* anatase (titanium dioxide), Zn_Ti defect, N↑ − N↓ equivalent to 1 μB at q = +1 and 0 μB at q = 0: HISS (remark: the same atoms are lower as another defect; such values missed their lab check) Franck–Condon shift d_FC in charge state +1, from the geometry of charge state 0 1.62 eV, Huang–Rhys S of the final charge state +1 after a vertical transition at the geometry of charge state 0 36, accepting-mode phonon energy ħΩ for charge state +1, along the +1/0 configuration coordinate 40 meV, Franck–Condon shift d_FC in charge state 0, from the geometry of charge state +1 1.70 eV, Huang–Rhys S of the final charge state 0 after a vertical transition at the geometry of charge state +1 35, accepting-mode phonon energy ħΩ for charge state 0, along the +1/0 configuration coordinate 45 meV
* monoclinic zirconia, Tc_Zr defect, N↑ − N↓ equivalent to 2 μB at q = -1 and 1 μB at q = -2: r2SCAN meta-GGA (remark: the spin is unsure; such values missed their lab check) Franck–Condon shift d_FC in charge state -1, from the geometry of charge state -2 0.70 eV, Huang–Rhys S of the final charge state -1 after a vertical transition at the geometry of charge state -2 14, accepting-mode phonon energy ħΩ for charge state -1, along the -1/-2 configuration coordinate 40 meV, Franck–Condon shift d_FC in charge state -2, from the geometry of charge state -1 0.58 eV, Huang–Rhys S of the final charge state -2 after a vertical transition at the geometry of charge state -1 12, accepting-mode phonon energy ħΩ for charge state -2, along the -1/-2 configuration coordinate 35 meV
* monoclinic InGaZnO₄ (IGZO) (P2/m, No. 10), Zn_Ga–Si_Ga, ordered cation arrangement, net magnetization 1 μB (q = +1), 0 μB (q = 0): DD-r²SCAN (remark: such values missed their lab check) Franck–Condon shift d_FC in charge state +1, from the geometry of charge state 0 0.88 eV, Huang–Rhys S of the final charge state +1 after a vertical transition at the geometry of charge state 0 27, accepting-mode phonon energy ħΩ for charge state +1, along the +1/0 configuration coordinate 26 meV, Franck–Condon shift d_FC in charge state 0, from the geometry of charge state +1 1.30 eV, Huang–Rhys S of the final charge state 0 after a vertical transition at the geometry of charge state +1 37, accepting-mode phonon energy ħΩ for charge state 0, along the +1/0 configuration coordinate 31 meV
* m-hafnium oxide, Hᵢ–W_Hf, total spin moment of 2 μB in the -1 charge state and 1 μB in the -2 charge state, with a metastable structure in the -2 charge state: HISS (remark: such values missed their lab check) Franck–Condon shift d_FC in charge state -1, from the geometry of charge state -2 1.33 eV, Huang–Rhys S of the final charge state -1 after a vertical transition at the geometry of charge state -2 44, accepting-mode phonon energy ħΩ for charge state -1, along the -1/-2 configuration coordinate 26 meV, accepting-mode phonon energy ħΩ for charge state -2, along the -1/-2 configuration coordinate 24 meV
* BN (F-43m), vacancy of N, net spin 1 μB at charge +2 and 0 μB at charge +1: DD-r²SCAN (remark: such values missed their lab check) Franck–Condon shift d_FC in charge state +2, from the geometry of charge state +1 1.12 eV, Huang–Rhys S of the final charge state +2 after a vertical transition at the geometry of charge state +1 12, accepting-mode phonon energy ħΩ for charge state +2, along the +2/+1 configuration coordinate 89 meV, Franck–Condon shift d_FC in charge state +1, from the geometry of charge state +2 1.04 eV, Huang–Rhys S of the final charge state +1 after a vertical transition at the geometry of charge state +2 11, accepting-mode phonon energy ħΩ for charge state +1, along the +2/+1 configuration coordinate 88 meV
* wurtzite ZnO (P63mc), Na on Zn's site next to a vacancy of O, net spin 0 μB at charge +1 and 1 μB at charge 0: DD-r²SCAN (remark: one charge is never the lowest (negative U); such values missed their lab check) Franck–Condon shift d_FC in charge state +1, from the geometry of charge state 0 1.30 eV, Huang–Rhys S of the final charge state +1 after a vertical transition at the geometry of charge state 0 78, accepting-mode phonon energy ħΩ for charge state +1, along the +1/0 configuration coordinate 14 meV, accepting-mode phonon energy ħΩ for charge state 0, along the +1/0 configuration coordinate 15 meV, luminescence band width at 0 K for capture of a hole by the defect with charge 0 0.42 eV
* HfZrO4 (Pc), Al on Zr's site next to interstitial H, net spin 0 μB at charge 0 and 1 μB at charge -1: r2SCAN meta-GGA (remark: one charge is never the lowest (negative U); one charge would lose its carrier to a band; such values missed their lab check) Franck–Condon shift d_FC in charge state 0, from the geometry of charge state -1 0.97 eV, Huang–Rhys S of the final charge state 0 after a vertical transition at the geometry of charge state -1 23, accepting-mode phonon energy ħΩ for charge state 0, along the 0/-1 configuration coordinate 35 meV, accepting-mode phonon energy ħΩ for charge state -1, along the 0/-1 configuration coordinate 30 meV
* α-gallium nitride, Zn_Ga–Be_Ga, N↑ − N↓ equivalent to 0 μB at q = 0 and 1 μB at q = -1: DD-r²SCAN (remark: one charge is never the lowest (negative U); from an extrapolated curve; such values missed their lab check) Franck–Condon shift d_FC in charge state 0, from the geometry of charge state -1 0.71 eV
* rock-salt magnesium oxide, C_O defect, N↑ − N↓ equivalent to 1 μB at q = -1 and 0 μB at q = -2: DD-r²SCAN (remark: from an extrapolated curve; such values missed their lab check) Franck–Condon shift d_FC in charge state -1, from the geometry of charge state -2 1.20 eV, Huang–Rhys S of the final charge state -1 after a vertical transition at the geometry of charge state -2 17
* diamond cubic silicon, Ir_Si defect, N↑ − N↓ equivalent to 0 μB at q = +1 and 1 μB at q = 0: HISS (remark: such values missed their lab check) Franck–Condon shift d_FC in charge state +1, from the geometry of charge state 0 0.16 eV, Huang–Rhys S of the final charge state +1 after a vertical transition at the geometry of charge state 0 9.6, accepting-mode phonon energy ħΩ for charge state +1, along the +1/0 configuration coordinate 17 meV, Franck–Condon shift d_FC in charge state 0, from the geometry of charge state +1 0.17 eV, Huang–Rhys S of the final charge state 0 after a vertical transition at the geometry of charge state +1 9.7, accepting-mode phonon energy ħΩ for charge state 0, along the +1/0 configuration coordinate 17 meV
* zinc-blende BP (F-43m), Ta on B's site: r²SCAN with HSE06 band edges (remark: a charge may not be stable; unreliable, as a larger cell changes the relaxation energy greatly) relaxation energy E_rel (electron capture, initial charge +1) 0.53 eV
* wurtzite aluminum nitride, Tc_Al defect, total spin moment of 4 μB in the 0 charge state and 5 μB in the -1 charge state, with a metastable structure in the 0 charge state: r2SCAN meta-GGA (remark: such values missed their lab check) Franck–Condon shift d_FC in charge state 0, from the geometry of charge state -1 0.83 eV, Huang–Rhys S of the final charge state 0 after a vertical transition at the geometry of charge state -1 19, accepting-mode phonon energy ħΩ for charge state 0, along the 0/-1 configuration coordinate 36 meV, Franck–Condon shift d_FC in charge state -1, from the geometry of charge state 0 0.86 eV, Huang–Rhys S of the final charge state -1 after a vertical transition at the geometry of charge state 0 20, accepting-mode phonon energy ħΩ for charge state -1, along the 0/-1 configuration coordinate 36 meV
* zinc-blende gallium phosphide (F-43m, No. 216), Gaᵢ defect, N↑ − N↓ equivalent to 0 μB at q = +1 and 1 μB at q = 0: DD-r²SCAN (remark: one charge is never the lowest (negative U); from an extrapolated curve; such values missed their lab check) Franck–Condon shift d_FC in charge state 0, from the geometry of charge state +1 0.72 eV
* α-alumina (R-3c, No. 167), Tc_Al defect, N↑ − N↓ equivalent to 1 μB at q = +3 and 2 μB at q = +2: r2SCAN meta-GGA (remark: one charge would lose its carrier to a band; from an extrapolated curve; such values missed their lab check) Franck–Condon shift d_FC in charge state +3, from the geometry of charge state +2 0.85 eV, Huang–Rhys S of the final charge state +3 after a vertical transition at the geometry of charge state +2 11
* rhombohedral perovskite lanthanum aluminate, Co_Al defect, N↑ − N↓ equivalent to 1 μB at q = +1 and 0 μB at q = 0: HISS (remark: such values missed their lab check) Franck–Condon shift d_FC in charge state +1, from the geometry of charge state 0 0.86 eV, Huang–Rhys S of the final charge state +1 after a vertical transition at the geometry of charge state 0 15, accepting-mode phonon energy ħΩ for charge state +1, along the +1/0 configuration coordinate 49 meV, Franck–Condon shift d_FC in charge state 0, from the geometry of charge state +1 0.89 eV, Huang–Rhys S of the final charge state 0 after a vertical transition at the geometry of charge state +1 15, accepting-mode phonon energy ħΩ for charge state 0, along the +1/0 configuration coordinate 50 meV
* rutile germanium dioxide, Al_Ge defect, N↑ − N↓ equivalent to 1 μB at q = 0 and 0 μB at q = -1: DD-r²SCAN (remark: from an extrapolated curve; such values missed their lab check) Franck–Condon shift d_FC in charge state 0, from the geometry of charge state -1 1.33 eV, Huang–Rhys S of the final charge state 0 after a vertical transition at the geometry of charge state -1 29
* α-quartz silica (P3₂21, No. 154), Ge_Si–B_Si, N↑ − N↓ equivalent to 1 μB at q = 0 and 0 μB at q = -1: HSE06 hybrid DFT (remark: such values missed their lab check) Franck–Condon shift d_FC in charge state 0, from the geometry of charge state -1 1.01 eV, Huang–Rhys S of the final charge state 0 after a vertical transition at the geometry of charge state -1 29, accepting-mode phonon energy ħΩ for charge state 0, along the 0/-1 configuration coordinate 26 meV, Franck–Condon shift d_FC in charge state -1, from the geometry of charge state 0 2.38 eV, Huang–Rhys S of the final charge state -1 after a vertical transition at the geometry of charge state 0 36, accepting-mode phonon energy ħΩ for charge state -1, along the 0/-1 configuration coordinate 61 meV
* β-Ga2O3 (C2/m), S on O's site next to a vacancy of Ga, on the Ga site with 4 O neighbours at a mean 1.84 Å and the O site with 3 Ga neighbours at a mean 1.87 Å, net spin 0 μB at charge +1 and 1 μB at charge 0: HSE06 hybrid DFT (remark: one charge is never the lowest (negative U); the same atoms are lower as another defect; it has rearranged away from the named sites; such values missed their lab check) Franck–Condon shift d_FC in charge state +1, from the geometry of charge state 0 2.68 eV, Huang–Rhys S of the final charge state +1 after a vertical transition at the geometry of charge state 0 38, accepting-mode phonon energy ħΩ for charge state +1, along the +1/0 configuration coordinate 69 meV, accepting-mode phonon energy ħΩ for charge state 0, along the +1/0 configuration coordinate 39 meV
* cubic calcium fluoride, Na_Ca defect, N↑ − N↓ equivalent to 2 μB at q = +1 and 1 μB at q = 0: HISS (remark: from an extrapolated curve; such values missed their lab check) Franck–Condon shift d_FC in charge state +1, from the geometry of charge state 0 2.63 eV, Huang–Rhys S of the final charge state +1 after a vertical transition at the geometry of charge state 0 56
* cubic indium oxide, V_In–Ti_In, 6-fold O-coordinated In site (mean distance 2.18 Å) and 6-fold O-coordinated In site (mean distance 2.19 Å), total magnetic moment 1 μB for q = +1 and 0 μB for q = 0: HISS (remark: one charge is never the lowest (negative U); such values missed their lab check) Franck–Condon shift d_FC in charge state +1, from the geometry of charge state 0 1.60 eV, Huang–Rhys S of the final charge state +1 after a vertical transition at the geometry of charge state 0 45, accepting-mode phonon energy ħΩ for charge state +1, along the +1/0 configuration coordinate 33 meV, Franck–Condon shift d_FC in charge state 0, from the geometry of charge state +1 1.60 eV, Huang–Rhys S of the final charge state 0 after a vertical transition at the geometry of charge state +1 47, accepting-mode phonon energy ħΩ for charge state 0, along the +1/0 configuration coordinate 31 meV
* sinoite (disilicon dinitride oxide), Mn_Si defect, N↑ − N↓ equivalent to 2 μB at q = +1 and 3 μB at q = 0: r2SCAN meta-GGA (remark: such values missed their lab check) Franck–Condon shift d_FC in charge state +1, from the geometry of charge state 0 0.85 eV, Huang–Rhys S of the final charge state +1 after a vertical transition at the geometry of charge state 0 16, accepting-mode phonon energy ħΩ for charge state +1, along the +1/0 configuration coordinate 43 meV, Franck–Condon shift d_FC in charge state 0, from the geometry of charge state +1 0.91 eV, Huang–Rhys S of the final charge state 0 after a vertical transition at the geometry of charge state +1 17, accepting-mode phonon energy ħΩ for charge state 0, along the +1/0 configuration coordinate 45 meV
* zinc-blende SiGe, Ir_Si defect, atomically ordered alloy, net magnetization 1 μB/cell (q = 0), 0 μB/cell (q = -1): HSE06 hybrid DFT (remark: the same atoms are lower as another defect; the spin is unsure; such values missed their lab check) Franck–Condon shift d_FC in charge state 0, from the geometry of charge state -1 0.20 eV, Huang–Rhys S of the final charge state 0 after a vertical transition at the geometry of charge state -1 15, accepting-mode phonon energy ħΩ for charge state 0, along the 0/-1 configuration coordinate 13 meV, Franck–Condon shift d_FC in charge state -1, from the geometry of charge state 0 0.18 eV, Huang–Rhys S of the final charge state -1 after a vertical transition at the geometry of charge state 0 15, accepting-mode phonon energy ħΩ for charge state -1, along the 0/-1 configuration coordinate 12 meV
* β-silicon nitride (P6₃/m, No. 176), Si_N–Mg_Si, N sublattice position coordinated by 3 Si atoms, mean separation 1.74 Å, total spin magnetization 1 μB (charge state +2), 0 μB (charge state +1), metastable state of the +1 defect: r2SCAN meta-GGA (remark: it has rearranged away from the named sites; a lower electronic state was found; such values missed their lab check) Franck–Condon shift d_FC in charge state +2, from the geometry of charge state +1 0.91 eV, Huang–Rhys S of the final charge state +2 after a vertical transition at the geometry of charge state +1 29, accepting-mode phonon energy ħΩ for charge state +2, along the +2/+1 configuration coordinate 26 meV, Franck–Condon shift d_FC in charge state +1, from the geometry of charge state +2 0.91 eV, Huang–Rhys S of the final charge state +1 after a vertical transition at the geometry of charge state +2 21, accepting-mode phonon energy ħΩ for charge state +1, along the +2/+1 configuration coordinate 35 meV
* A-type lanthanum oxide, Ti_La defect, N↑ − N↓ equivalent to 0 μB at q = +1 and 1 μB at q = 0: r2SCAN meta-GGA (remark: such values missed their lab check) Franck–Condon shift d_FC in charge state +1, from the geometry of charge state 0 1.28 eV, Huang–Rhys S of the final charge state +1 after a vertical transition at the geometry of charge state 0 30, accepting-mode phonon energy ħΩ for charge state +1, along the +1/0 configuration coordinate 39 meV, accepting-mode phonon energy ħΩ for charge state 0, along the +1/0 configuration coordinate 33 meV